monoclinic Y5Bi2O6F9 (No. 7)
functional: DFT-HSE06
calculated minimum direct energy gap: 4.90 eV

trigonal MnV3Cl8 (No. 164)
functional: r²SCAN+U+rVV10
calculated minimum direct energy gap: 2.72 eV

monoclinic ZrNbO3N (No. 14)
functional: DFT-HSE06
calculated minimum direct energy gap: 3.25 eV
calculated band gap in the presence of spin-orbit coupling: 3.18 eV
ρ: 6.13 g/cm3
decomposition energy ΔEd (compound minus competing phases): 6 meV per atom

orthorhombic CsRbHfO3 (No. 62)
functional: DFT-HSE06
calculated minimum direct energy gap: 5.26 eV
calculated band gap in the presence of spin-orbit coupling: 5.25 eV

monoclinic aluminium monosulfide (No. 10)
functional: DFT-HSE06
calculated minimum direct energy gap: 2.85 eV

rhombohedral AuScO2 (No. 166)
functional: DFT-HSE06
calculated minimum direct energy gap: 2.95 eV
calculated band gap in the presence of spin-orbit coupling: 2.70 eV

rhombohedral carbon dioxide (No. 166)
functional: DFT-HSE06
calculated minimum direct energy gap: 9.43 eV

trigonal FeCrF6 (No. 149)
functional: r²SCAN+U
calculated minimum direct energy gap: 2.39 eV

SrTcO3 (P63/mmc)
functional: DFT-r2SCAN
calculated minimum direct energy gap: 1.60 eV

tetragonal CdGa2SnAs4 (No. 82)
functional: DFT-HSE06
calculated minimum direct energy gap: 0.56 eV

Si3As4 (C2/m)
functional: DFT-HSE06
calculated minimum direct energy gap: 1.40 eV

VMoTe2Cl2 (P3m1)
functional: DFT-HSE06
calculated minimum direct energy gap: 1.51 eV
calculated band gap in the presence of spin-orbit coupling: 1.37 eV

monoclinic Rb4Hf4Ge3O16 (No. 7)
functional: r²SCANh
calculated minimum direct energy gap: 4.81 eV
ρ: 4.68 g/cm3
decomposition energy ΔEd (compound minus competing phases): 22 meV per atom

monoclinic Cs2MgSnTe4 (No. 15)
functional: DFT-HSE06
calculated minimum direct energy gap: 1.42 eV
calculated band gap in the presence of spin-orbit coupling: 1.31 eV

rhombohedral Os4Te3Se2S3 (No. 146)
functional: DFT-HSE06
calculated minimum direct energy gap: 0.90 eV

rhombohedral lutetium trichloride (No. 167)
functional: r²SCAN0
calculated minimum direct energy gap: 7.53 eV
ρ: 4.34 g/cm3
decomposition energy ΔEd (compound minus competing phases): 25 meV per atom
experiment: LuCl3 (C2/m): density 3.98 g/cm³ (given as specific gravity)

LuMgHgAuS4 (P2/m)
functional: HSEsol
calculated minimum direct energy gap: 2.67 eV
calculated band gap in the presence of spin-orbit coupling: 2.21 eV
ρ: 6.25 g/cm3
decomposition energy ΔEd (compound minus competing phases): 53 meV per atom

trigonal YZr2Co2NiSb3 (No. 156)
functional: DFT-HSE06
calculated minimum direct energy gap: 1.55 eV

half-Heusler TiNiPb
functional: DFT-HSE06
calculated minimum direct energy gap: 1.48 eV

ε-oxovanadium(V) phosphate (No. 9)
functional: DFT-HSE06
calculated minimum direct energy gap: 3.33 eV

orthorhombic Cd2AsBr (No. 26)
functional: DFT-HSE06
calculated minimum direct energy gap: 1.73 eV

triclinic AgNi2TeO6 (No. 1)
functional: r²SCAN+U
calculated minimum direct energy gap: 0.37 eV

tetragonal PdPt4S5 (No. 131)
functional: DFT-HSE06
calculated minimum direct energy gap: 1.38 eV

tetragonal Li2CuTaSe4 (No. 111)
functional: DFT-HSE06
calculated minimum direct energy gap: 3.23 eV
ρ: 4.21 g/cm3
decomposition energy ΔEd (compound minus competing phases): 0 meV per atom